Computed values

[RPBE] Ti3PtSi4 (Pm), -3% axial strain in the [001] direction: D(E) averaged from about 0.2 eV below to about 0.2 eV above EF = 0.635 states/eV per atom
[r2SCAN+rVV10] VPtTe4 (P2/m): D(E) averaged from about 0.2 eV below to about 0.2 eV above EF = 0.425 states/eV per atom, spin polarization near EF = 24.59 %, highest spin magnetic moment among all atomic sites = 1.870 μB